DFT results

GGA-PBEsol predicts that Ni3Cu3Sn2 (Amm2) (+3.6% biaxial strain in the (001) plane) has a density of states within about 0.2 eV of the Fermi level of 0.539 states/eV per atom, an energy relative to the unstrained cell of 22.66 meV/atom and a mean in-plane stress, positive in tension of 7.290 GPa.

vdW-DF2 gives YPd2Si2 (I4/mmm) a density of states within about 0.2 eV of the Fermi level of 0.458 states/eV per atom.

GGA-PBE gives NiCd₃ (Pm-3m, No. 221) (on the lattice of PdCd3) a density of states within about 0.2 eV of the Fermi level of 0.426 states/eV per atom, a mean Fermi velocity of 8.803 10⁵ m/s and a largest spin moment on one atom of 0.000 μB.

GGA-PBEsol predicts that Mn2STe (P3m1) (on the lattice of Cd2STe) (remark: doubtful) has a density of states within about 0.2 eV of the Fermi level of 0.286 states/eV per atom and a spin polarisation near the Fermi level of -41.94 %.

LDA gives CoAgCu₂ (P4/mmm, No. 123) (at 2.5 GPa) a density of states within about 0.2 eV of the Fermi level of 0.874 states/eV per atom, a spin polarisation near the Fermi level of -68.63 % and a largest spin moment on one atom of 1.384 μB.

GGA-PBEsol gives gamma-TiAl (P4/mmm, No. 123) (+2% uniaxial strain along [100], other dimensions held) a density of states within about 0.2 eV of the Fermi level of 0.909 states/eV per atom, a mean Fermi velocity of 3.699 10⁵ m/s, an energy relative to the unstrained cell of 3.461 meV/atom and a uniaxial stress, positive in tension of 3.930 GPa.

GGA-PBE predicts that CoAg (R-3m, No. 166) has a density of states within about 0.2 eV of the Fermi level of 0.985 states/eV per atom, a mean Fermi velocity of 3.558 10⁵ m/s, a spin polarisation near the Fermi level of -69.48 %, a largest spin moment on one atom of 1.793 μB and an energy relative to the Cmmm structure of -47.32 meV/atom.

r²SCAN gives BaSrRu2O6 (Imm2) (-1% biaxial strain in the (001) plane) a density of states within about 0.2 eV of the Fermi level of 0.216 states/eV per atom, a spin polarisation near the Fermi level of -91.71 % and a largest spin moment on one atom of 1.069 μB.

GGA-PBEsol gives MoN (P6₃/mmc, No. 194) (+0.8% biaxial strain in the (0001) plane) a density of states within about 0.2 eV of the Fermi level of 0.386 states/eV per atom, an energy relative to the unstrained cell of 2.843 meV/atom and a mean in-plane stress, positive in tension of 5.720 GPa.

LDA (VWN) predicts that a two-dimensional structure of Fe₂PCl has a density of states within about 0.2 eV of the Fermi level of 0.830 states/eV per atom, a spin polarisation near the Fermi level of -21.12 % and a largest spin moment on one atom of 1.967 μB.

GGA-PBE gives SrAu₅ (P6/mmm, No. 191) (-1.5% uniaxial strain along [0001]) a density of states within about 0.2 eV of the Fermi level of 0.386 states/eV per atom and a uniaxial stress, positive in tension of -1.352 GPa.

GGA-PBEsol gives Sr₂TiRuO₆ (P4/mmm, No. 123) a density of states within about 0.2 eV of the Fermi level of 0.349 states/eV per atom.

LDA gives LiLu2Pt (Fm-3m) (+1.6% uniaxial strain along [001], other dimensions held) a density of states within about 0.2 eV of the Fermi level of 0.716 states/eV per atom and a mean Fermi velocity of 3.148 10⁵ m/s.

WC predicts that TaW₂Mo (P2/m, No. 10) (-2% uniaxial strain along [010]) has a density of states within about 0.2 eV of the Fermi level of 0.379 states/eV per atom and a mean Fermi velocity of 7.785 10⁵ m/s.

LDA gives L12 Ni₃Ge (remark: doubtful) a density of states within about 0.2 eV of the Fermi level of 0.458 states/eV per atom.

GGA-PBE gives PdNiSi₂ (P4mm, No. 99) (at 1.5 GPa) a density of states within about 0.2 eV of the Fermi level of 0.278 states/eV per atom and a mean Fermi velocity of 6.419 10⁵ m/s.

PW91 gives ZrHg3 (Pm-3m) (on the lattice of ZrIr3) a density of states within about 0.2 eV of the Fermi level of 0.677 states/eV per atom and a mean Fermi velocity of 4.026 10⁵ m/s.

optB88-vdW gives GaY₂BAs₄ (Pm, No. 6) a density of states within about 0.2 eV of the Fermi level of 0.147 states/eV per atom.

r2SCAN+D3(BJ) predicts that CuBr₂ (C2/m, No. 12) (+1.6% biaxial strain in the (001) plane) has a density of states within about 0.2 eV of the Fermi level of 0.704 states/eV per atom, a mean Fermi velocity of 3.327 10⁵ m/s, an energy relative to the unstrained cell of 2.362 meV/atom and a mean in-plane stress, positive in tension of 0.990 GPa.

GGA-PBE predicts that ordered ZnTe₀.₇₅Se₀.₂₅ (Pm-3m, No. 221) has a density of states within about 0.2 eV of the Fermi level of 0.470 states/eV per atom.

GGA-PBEsol predicts that a sheet of Ge2P2Te (-2.4% biaxial strain in its plane) has a density of states within about 0.2 eV of the Fermi level of 0.346 states/eV per atom, an energy relative to the unstrained cell of 14.98 meV/atom and a mean in-plane stress, positive in tension of -4.592 N/m.

GGA-PBEsol gives Zn₃PSb (Pmm2, No. 25) a density of states within about 0.2 eV of the Fermi level of 0.177 states/eV per atom.

r²SCAN gives CrMnO₄ (Cmmm, No. 65) (at 5 GPa) a density of states within about 0.2 eV of the Fermi level of 0.203 states/eV per atom, a spin polarisation near the Fermi level of -98.58 % and a largest spin moment on one atom of 2.597 μB.

LDA gives cubic VC a density of states within about 0.2 eV of the Fermi level of 0.545 states/eV per atom and a mean Fermi velocity of 4.798 10⁵ m/s.

GGA-PBEsol predicts that Li3Ag (P63/mmc) has a density of states within about 0.2 eV of the Fermi level of 0.363 states/eV per atom, a shear modulus (Hill average) of 14.17 GPa, a Young's modulus (Hill average) of 36.23 GPa, an elastic constant C11 of 44.71 GPa, an elastic constant C12 of 20.02 GPa and an elastic constant C13 of 14.46 GPa.

r2SCAN+rVV10 predicts that ZrMoN₂ (P-6m2, No. 187) (+2% biaxial strain in the (10-10) plane, other dimensions held) has a density of states within about 0.2 eV of the Fermi level of 0.302 states/eV per atom.

GGA-PBE gives a sheet of WTe2 (+4% uniaxial strain in its plane, at right angles to a shortest lattice vector) a density of states within about 0.2 eV of the Fermi level of 0.233 states/eV per atom, an energy relative to the unstrained cell of 18.04 meV/atom and a uniaxial stress, positive in tension of 3.650 N/m.

GGA-PBE predicts that ordered Hf₀.₅Ti₀.₅N (P4/mmm, No. 123) (+3% biaxial strain in the (001) plane) has a density of states within about 0.2 eV of the Fermi level of 0.448 states/eV per atom, a mean Fermi velocity of 6.833 10⁵ m/s and a mean in-plane stress, positive in tension of 15.39 GPa.

LAK predicts that Cr3MnSi4 (R3) (+1.6% biaxial strain in the (0001) plane) has a density of states within about 0.2 eV of the Fermi level of 0.507 states/eV per atom, a spin polarisation near the Fermi level of 14.50 % and a largest spin moment on one atom of 2.121 μB.

PBE+D3(BJ) gives TiPSe₃ (R-3, No. 148) a density of states within about 0.2 eV of the Fermi level of 0.462 states/eV per atom, a spin polarisation near the Fermi level of 11.48 % and a largest spin moment on one atom of 0.762 μB.

AM05 predicts that VMoN₂ (P6₃/mmc, No. 194) has a density of states within about 0.2 eV of the Fermi level of 0.421 states/eV per atom.

RPBE predicts that CsCl-type CaHg (Pm-3m, No. 221) has a density of states within about 0.2 eV of the Fermi level of 0.628 states/eV per atom and a mean Fermi velocity of 7.365 10⁵ m/s.